Computed values

Ba4Pt (space group P2/m), (100) surface, ending in Ba over Ba and Pt / r²SCAN+rVV10 / work function 2.5 eV
hafnia (HfO₂) (space group Pca2₁), F–vacancy complex (F_{O}–V_{Hf}) / PBE0 (remark: the host may rearrange around F_O–v_Hf(0); F_O–v_Hf can rearrange into a lower defect; the host may rearrange around v_Hf(-1); v_Hf can rearrange into a lower defect) / association energy (F_{O}⁺¹ + V_{Hf}⁻¹ -> (F_{O}–V_{Hf})⁰, isolated defects minus complex) 1.04 eV